Simulation summary

- Al0.5Ga0.5Sb/GaSb on InAs(110): HSE06 + spin-orbit coupling electron barrier from the first layer into the second -0.292 eV, hole barrier from the first layer into the second -0.207 eV, computed first layer's gap 1.118 eV, computed second layer's gap 0.619 eV